First-principles data

With DFT-PBE, we obtain for In<sub>2</sub>AlAs<sub>3</sub> (P3m1) a formation energy per atom of -0.31 eV atom⁻¹.